Computed values

shorted MIM structure with nickel-terminated NiAl(001) plates and a (001)-oriented P4mm BaTiO3 insulator, 17 cation planes thick, ending in TiO2, CsCl-type NiAl strained to fit the film, abrupt single-domain model, at the interface that the polarization points away from; r2SCAN+rVV10 (remark: not checked against measurements); surface density of contacts between the film's O and the electrode's Ni 12.7 per nm²; shortest distance from a film oxygen atom to an electrode nickel atom 1.90 Å; mean interfacial bond length between film O and electrode Ni 1.90 Å; surface density of contacts between the film's Ti and the electrode's Ni 25.4 per nm²; shortest distance from a film titanium atom to an electrode nickel atom 2.82 Å; mean interfacial bond length between film Ti and electrode Ni 2.82 Å
amorphous InGaZnO4 generated with a cooling rate of 3 K/ps, O atom (bonded to 2 Ga and 1 Zn; 3.58 Å from the defect) at interstitial H (charge -1; as a hydroxyl; nearest metals Zn at 2.3 Å, Ga at 2.3 Å, In at 2.5 Å, Ga at 2.8 Å and In at 2.8 Å); LAK on r2SCAN geometries (remark: such values missed their lab check; a learned potential made the glass; it may ionize in a larger cell; metals trap two of the electrons, and in HSE06 such forms are almost never as stable as charge +1); C_Q (e²qQ/h) of ¹⁷O 5.28 MHz
Si2H6/Ge(100)-(2×1)-H (one H bonded to each dimer atom), coverage 0.78 per nm², intact; ωB97M-V//r2SCAN+rVV10 (remark: not checked against measurements); E_ads (negative for stable adsorption) -0.51 eV
Zr on Mo's site beside an adatom of H in free-standing monolayer 2H-MoS2; rev-vdW-DF2; favored charge state with the Fermi energy at the gap centre -1 e
an isolated pair of neutral In and Au atoms, lowest electronic state found, head-on collision, by centre-of-mass energy; scalar-relativistic r2SCAN (remark: not checked against measurements); r_min at 1 eV 1.971 Å; r_min at 3 eV 1.897 Å; r_min at 10 eV 1.740 Å; r_min at 30 eV 1.536 Å; r_min at 100 eV 1.268 Å; r_min at 300 eV 1.012 Å
gaseous Fe(NO), name: nitrosyliron; B2GP-PLYP-D3(BJ)//ωB97X-D3(BJ) (remark: not checked against measurements); VDE of the anion 1.30 eV
polar orthorhombic (Pca21) ZrO2 with La on 3.12% of the cation sites and Ta on 3.12% of the cation sites, stress-free, one quasi-random Zr30LaTaO64 cell; r2SCAN+rVV10; mean static k value at fixed strain 26.0; static dielectric constant along the long a axis at fixed strain 22.0; ε_22(0), electronic plus ionic, at fixed strain 28.0; low-frequency dielectric constant along [001], the polar axis, at constant strain 27.8
SiGe (F-43m) with Al on 3.12% of the Si sites (7.3×10²⁰ cm⁻³), ordered alloy, periodic array of neutral dopants, at the undoped r2SCAN lattice, no spin-orbit coupling; LAK on r2SCAN geometries (remark: not checked against measurements); host-core-aligned shift of the valence band maximum (VBM) with doping 0.109 eV; unfolded weight at the valence band edge E_v 96 %; percentage contribution of aluminum to the valence band maximum (VBM) 2.2 %; CBM energy of the doped crystal relative to the pristine CBM, after alignment at the host cores 0.054 eV; spectral weight retained by the conduction band edge 99 %; proportion of the CBM wavefunction residing on Al 0.6 %
bare (111) face of copper, reaction AlMe3 → AlMe2* + Me* (AlMe3 = trimethylaluminium) at a full inhibitor layer of butanethiol (bound by BuSH → C4H9S* + ½ H2; 6.1 per nm²), 1.48 nm² cell, gas at 10 Pa; transition-state theory on optB88-vdW//r2SCAN+rVV10 (remark: not checked against measurements; a higher saddle may lie on the way; no saddle was found; the inhibitors move aside, over an unknown barrier; the product can fall back, so it assumes a further step that takes 1 s; the products lie above the transition state; with estimated vibrations); log10 of the net rate per site in s⁻¹ at 150 °C, for this reaction in the absence of competing ones -44.9; log10 of the net rate per site in s⁻¹ at 250 °C, for this reaction in the absence of competing ones -38.7; log10 of the net rate per site in s⁻¹ at 350 °C, for this reaction in the absence of competing ones -34.5
thermal ALD recipe for Ru on Ru(0001) (pulse order: (EtCp)Ru(DMPD), H2O), doses: 10 Pa for 2 s then 100 Pa for 10 s, with 5 s purges, dmpd: 2,4-dimethylpentadienyl; a mean-field microkinetic model on r2SCAN+rVV10//rev-vdW-DF2 (worse than guessing on published processes) (remark: this model missed its lab check; the model has no sink for the precursor's carbon, so any that stays limits growth; no sign that the precursor is stable); top of the ALD temperature window over a 50 to 400 °C sweep 400 °C
HfZrO4 (Pc), N on O's site, polar orthorhombic phase, Hf and Zr in alternate (001) planes, charge +3, at a 3-fold site of O, C1 symmetry; HSE06 at r2SCAN's lattice (remark: the structure may be metastable in r2SCAN); average distance between the defect N atom and 2 neighboring O atoms 1.427 Å
the reaction SiF3* → SiF2* + F* on Mo(110); harmonic transition-state theory on r2SCAN+rVV10//rev-vdW-DF2 (remark: the same calculation in rev-vdW-DF2 missed its lab check on barriers); log₁₀ of the forward rate constant k_f (s⁻¹) at 200 °C 6.5; log₁₀ of the forward rate constant k_f (s⁻¹) at 300 °C 7.6; log₁₀ of the forward rate constant k_f (s⁻¹) at 400 °C 8.4; log10 of the backward rate constant in site⁻¹ s⁻¹ at 300 °C and unit coverages 9.1
5-layer stack of BN in Ab Ba Cb Bc Cb stacking, sites lettered from the bottom, anions in capitals; HSE06 on r2SCAN+rVV10 geometries (remark: not checked against measurements); change in average atomic-site electrostatic potential from layer 1 to layer 2 (numbered from the bottom up) 18.8 mV; change in average atomic-site electrostatic potential from layer 2 to layer 3 (numbered from the bottom up) -113.3 mV; change in average atomic-site electrostatic potential from layer 3 to layer 4 (numbered from the bottom up) -2.1 mV; change in average atomic-site electrostatic potential from layer 4 to layer 5 (numbered from the bottom up) -21.6 mV
bare Cu2O(111) surface, ordered monolayer of the carboxylic acid C7H5F9O2 (R-COOH → RCOO* + H*, R = 1H,1H,2H,2H-perfluorohexyl, H* on a surface anion), 2.15 molecules per nm², 2 per cell; optB88-vdW on rev-vdW-DF2 geometries (remark: this kind of calculation missed its lab check; such changes were mostly too negative; a non-stoichiometric surface may be more stable; protons moved, so the layer isn't quite the equation's product; includes a rearrangement of the surface); change in work function after coating, taken as the vacuum-level step with band bending neglected -0.43 eV
isolated neutral C–F atom pair, lowest electronic state found, head-on collision, by centre-of-mass energy; scalar-relativistic r2SCAN (remark: not checked against measurements); r_min at 1000 eV 0.229 Å; r_min at 3000 eV 0.1254 Å
aniline adsorbed on dried amorphous SiO2, with strained, exposed Si and 1.4 free OH per nm², coverage 0.69 per nm², intact; CCSD(T)-corrected RPA+rSE//r2SCAN+rVV10 (remark: this method missed its lab check; one small patch, and a learned potential made the glass; the surface is metastable, as it has a lower form); E_ads (negative for stable adsorption) -1.80 eV